First-principles data

Ca$_2$NbO$_6$Pd [P2$_1$/m] | DFT-r2SCAN | n(Pd 4d) per atom summed over filled states 8.2 | barycentre of the filled part of the Pd 4d band referenced to the valence band edge E$_v$ -3.45 eV | n(Nb 4d) per atom summed over filled states 2.6 | barycentre of the filled part of the Nb 4d band referenced to the valence band edge E$_v$ -5.02 eV | n(O 2p) per atom summed over filled states 5.0 | barycentre of the filled part of the O 2p band referenced to the valence band edge E$_v$ -3.51 eV
La$_6$Pd$_3$Rh [P2$_1$/c] | DFT-r2SCAN | n(La 5d) per atom summed over filled states 2.0 | normalized first moment of the occupied La 5d projected density of states about E$_F$ -1.88 eV | n(La 4f) per atom summed over filled states 0.2 | normalized first moment of the occupied La 4f projected density of states about E$_F$ -2.21 eV | n(Rh 4d) per atom summed over filled states 8.3 | normalized first moment of the occupied Rh 4d projected density of states about E$_F$ -3.01 eV
Ba$_2$CuGa$_6$Ir [R$\bar{3}$m] | DFT-r2SCAN | n(Ga 4s) per atom summed over filled states 1.2 | normalized first moment of the occupied Ga 4s projected density of states about E$_F$ -6.47 eV | n(Ga 4p) per atom summed over filled states 2.3 | normalized first moment of the occupied Ga 4p projected density of states about E$_F$ -3.22 eV
AgCeO$_{12}$P$_4$ [P2$_1$/c] | r2SCAN+U | n(P 3p) per atom summed over filled states 1.0 | barycentre of the filled part of the P 3p band referenced to the valence band edge E$_v$ -7.69 eV | n(O 2p) per atom summed over filled states 4.7 | barycentre of the filled part of the O 2p band referenced to the valence band edge E$_v$ -5.40 eV
Ga$_4$Pd$_2$RhY [R$\bar{3}$m] | DFT-r2SCAN | n(Ga 4s) per atom summed over filled states 1.1 | normalized first moment of the occupied Ga 4s projected density of states about E$_F$ -7.13 eV | n(Ga 4p) per atom summed over filled states 2.1 | normalized first moment of the occupied Ga 4p projected density of states about E$_F$ -3.72 eV
Mg2Rh3Ga2 [C2/m] | DFT-r2SCAN | n(Rh 4d) per atom summed over filled states 8.7 | normalized first moment of the occupied Rh 4d projected density of states about E$_F$ -2.18 eV | n(Ga 4s) per atom summed over filled states 1.2 | normalized first moment of the occupied Ga 4s projected density of states about E$_F$ -6.86 eV | n(Ga 4p) per atom summed over filled states 2.2 | normalized first moment of the occupied Ga 4p projected density of states about E$_F$ -3.42 eV
Li2PaI8 [C2/m] | r2SCAN+rVV10 | n(Pa 6d) per atom summed over filled states 2.8 | n(Pa 5f) per atom summed over filled states 1.7 | normalized first moment of the occupied Pa 5f projected density of states about E$_F$ -2.29 eV | n(I 5p) per atom summed over filled states 5.2 | normalized first moment of the occupied I 5p projected density of states about E$_F$ -2.66 eV
MnO$_6$PtSn [P4$_2$nm] | r2SCAN+U | n(Sn 5p) per atom summed over filled states 0.8 | barycentre of the filled part of the Sn 5p band referenced to the valence band edge E$_v$ -5.18 eV | n(O 2p) per atom summed over filled states 5.0 | barycentre of the filled part of the O 2p band referenced to the valence band edge E$_v$ -3.76 eV
Br$_3$FeRb [C2/c] | r2SCAN+U+rVV10 | n(Rb 4p) per atom summed over filled states 6.0 | barycentre of the filled part of the Rb 4p band referenced to the valence band edge E$_v$ -9.75 eV | n(Fe 3d) per atom summed over filled states 6.2 | barycentre of the filled part of the Fe 3d band referenced to the valence band edge E$_v$ -3.47 eV | n(Br 4p) per atom summed over filled states 5.6 | barycentre of the filled part of the Br 4p band referenced to the valence band edge E$_v$ -1.82 eV
Fe2Co [I4/mmm] | DFT-r2SCAN | n(Fe 3d) per atom summed over filled states 6.7 | normalized first moment of the occupied Fe 3d projected density of states about E$_F$ -2.98 eV | n(Co 3d) per atom summed over filled states 7.8 | normalized first moment of the occupied Co 3d projected density of states about E$_F$ -2.84 eV
CeNi$_2$Sn$_2$ [P4/nmm] | DFT-r2SCAN | n(Sn 5s) per atom summed over filled states 1.4 | normalized first moment of the occupied Sn 5s projected density of states about E$_F$ -7.77 eV | n(Sn 5p) per atom summed over filled states 2.9 | normalized first moment of the occupied Sn 5p projected density of states about E$_F$ -2.95 eV
ScTiAu6 [Pmm2] | DFT-r2SCAN | n(Sc 3d) per atom summed over filled states 1.9 | normalized first moment of the occupied Sc 3d projected density of states about E$_F$ -2.95 eV | n(Ti 3d) per atom summed over filled states 2.9 | normalized first moment of the occupied Ti 3d projected density of states about E$_F$ -2.03 eV | n(Au 5d) per atom summed over filled states 9.7 | normalized first moment of the occupied Au 5d projected density of states about E$_F$ -4.90 eV